First-principles data

| compound | space group | functional | net magnetic moment [μB/atom] |
|---|---|---|---|
| Ag2 Br6 K1 V1 | P1 | r2SCAN+U+rVV10 | 0.20 |